According to r2SCAN, an In atom (bonded to 6 O; 3.90 Å from the defect) at interstitial H (charge -1; as H on metal; nearest metals Ga at 1.7 Å, Zn at 1.8 Å, Zn at 2.6 Å, In at 3.0 Å and Ga at 3.1 Å) in amorphous InGaZnO4 cooled from the melt at 270 K/ps (remark: such values missed their lab check, which had only other elements; a learned potential made the glass; usually not the lowest form at this charge) has a ¹¹⁵In quadrupolar coupling constant C_Q of 193 MHz and an EFG asymmetry parameter η of 0.47.